HfPt2S3Se3 in P3m1, Te substituting for Se (site 2 of 3), 1 in 12 by HSE06+D3(BJ) (remark: doubtful: it includes the strain energy of another functional's geometry) → substitution energy 1.02 eV
1T-ZrTe2 in P-3m1, Mg substituting for Zr, 1 in 9 by OFR2 (remark: doubtful: it includes the strain energy of another functional's geometry) → substitution energy 1.96 eV
MgCd2Hg4Te7 in #1, Al_{Cd} center (site 2 of 2), site fraction 1/4 by SCAN+rVV10 (remark: doubtful: it includes the strain energy of another functional's geometry) → substitution energy 0.41 eV
BaLaSi2 in #11, Hf_{Ba} center, site fraction 1/8 by PBEsol → substitution energy 1.52 eV
Cd5SSeTe3 in #1, Ga_{Cd} center (next to 1 S, 2 Se and 1 Te), site fraction 1/15 by PBEsol → substitution energy 0.85 eV
Ag2GeS3 in #36, Sn_{Ge} center, site fraction 1/6 by WC (remark: doubtful: it includes the strain energy of another functional's geometry) → substitution energy -0.03 eV
TiRu2IrCo4 in #12, Fe_{Co} center (site 1 of 3), site fraction 1/16 by r2SCAN (remark: doubtful: the cells may be in different spin or electronic states, so their differences needn't come from the stated change) → substitution energy -3.19 eV
PtS (platinum(II) sulfide) in #84, Mg_{Pt} center (site 3 of 3), site fraction 1/16 by SCAN+rVV10 (remark: doubtful: it includes the strain energy of another functional's geometry) → substitution energy -1.72 eV
L12 AuCu3 in #221, Be_{Au} center, site fraction 1/8 by PET-MAD-S 1.6 (machine-learned potential) → substitution energy 0.45 eV
ilmenite CdSnO3 in R-3, Ge substituting for O, 1 in 24 by SevenNet-l3i5 (machine-learned potential) → substitution energy 5.49 eV
BaCu4As2 in #166, Si_{As} center, site fraction 1/8 by r²SCAN+SOC (remark: doubtful: it includes the strain energy of another functional's geometry) → substitution energy 0.64 eV
Sr5Bi3 in #193, Pb_{Bi} center, site fraction 1/12 by PBEsol → substitution energy 0.87 eV
CaF2 (calcium fluoride) in #62, Ba_{Ca} center, site fraction 1/8 by optB88-vdW (remark: doubtful: it includes the strain energy of another functional's geometry) → substitution energy 0.68 eV
θ-TaN in P-6m2, B substituting for N, 1 in 18 by MACE-MPA-0 (machine-learned potential) → substitution energy 2.54 eV
Sn3SiGe4 in Pmm2, In substituting for Sn (next to 2 Ge and 2 Sn), 1 in 12 by LDA (remark: doubtful: it includes the strain energy of another functional's geometry) → substitution energy 0.15 eV
Ti2WNb2C5 in R3m, Hf substituting for Nb (site 2 of 2), 1 in 8 by PBEsol → substitution energy -0.61 eV
Ir5Sn7 in #107, Sb_{Sn} center (site 2 of 3), site fraction 1/21 by HSE06 (remark: doubtful: it includes the strain energy of another functional's geometry) → substitution energy -0.02 eV
ScAu3O6 in P-1, Pt substituting for Au (site 1 of 3), 1 in 9 by r2SCAN → substitution energy -0.59 eV
Cs2In2As2O in C2/m, Se substituting for As, 1 in 8 by r²SCAN+SOC (remark: doubtful: it includes the strain energy of another functional's geometry) → substitution energy -0.36 eV
Cd4HgS3Se2 in #8, Cu_{Cd} center (next to 4 Se), site fraction 1/12 by PET-OMat-S+D3(BJ) (machine-learned potential) → substitution energy 1.37 eV
Sc3GaAlN5 in #160, P_{N} center (site 4 of 5), site fraction 1/20 by PBEsol → substitution energy 3.61 eV
MgInCl3 in #221, Br_{Cl} center, site fraction 1/24 by PBEsol (remark: doubtful: the cell's symmetry or starting geometry may have kept it from a lower structure) → substitution energy 0.47 eV
PtPd2Al in Fmmm, Pb substituting for Al, 1 in 8 by PBEsol → substitution energy 2.18 eV
InGa5P3As3 in #25, Sn_{As} center (site 1 of 2), site fraction 1/6 by PET-OMat-S+D3(BJ) (machine-learned potential) → substitution energy 1.41 eV